{"compound": "Zn4SSe2Te", "space_group": "Pmm2", "system": "at 4 GPa", "method": "DFT (r2SCAN)", "theoretical smallest direct gap [eV]": 1.796}